Simulation summary

We ran DFT (r2SCAN) on NaSrLaZn3O6 [Pna21] and found that its shear modulus μ is 47 GPa and its tensile modulus is 122 GPa.
We ran r2SCAN+U on Cu2TiO4 [I41/amd] and found that its shear modulus μ is 49 GPa and its tensile modulus is 128 GPa.
When monazite-type bismuth orthoarsenate is calculated with r2SCAN+rVV10, the shear modulus μ is 45 GPa and the tensile modulus is 118 GPa.
When Sr4HgCdSn2 [R-3m] is calculated with DFT (r2SCAN), the shear modulus μ is 25 GPa and the tensile modulus is 60 GPa.
We ran r2SCAN+rVV10 on HfBeSi [P6<sub>3</sub>/mmc] and found that its shear modulus μ is 129 GPa and its tensile modulus is 303 GPa.
We ran r2SCAN+U on Cs2CoUO6 [Immm] and found that its shear modulus μ is 18 GPa and its tensile modulus is 44 GPa.
When Sm<sub>4</sub>MgGa<sub>6</sub>Al<sub>6</sub> [Im-3m] is calculated with DFT (r2SCAN), the shear modulus μ is 43 GPa and the tensile modulus is 108 GPa.
We ran DFT (r2SCAN) on ThCr2Si2-type TlCo<sub>2</sub>S<sub>2</sub> and found that its shear modulus μ is 26 GPa and its tensile modulus is 67 GPa.